Compound  Space group  System  Theory  Result
GaAl2As2Sb  Cm  -  DFT (PBE)  harmonic mean of the directional hole effective masses 0.137 m₀; Voigt–Reuss–Hill shear modulus 35.41 GPa; E_VRH 88.48 GPa; ν_H 0.249; H_V (empirical estimate) 5.346 GPa
2H-WSSe  P6₃mc, No. 186  two-dimensional crystal, 3 layers  r2SCAN+D3(BJ)  harmonic mean of the directional hole effective masses 1.097 m₀
ScInGe₂O₇  C2, No. 5  -  DFT (PBE)  harmonic mean of the directional hole effective masses 1.572 m₀
In₃Ga₃AsP₅  Cm, No. 8  -  DFT (PBEsol)  harmonic mean of the directional hole effective masses 0.126 m₀; mixing energy relative to InGaAs₂ and InGaP₂ in the R3m structure 10.53 meV/atom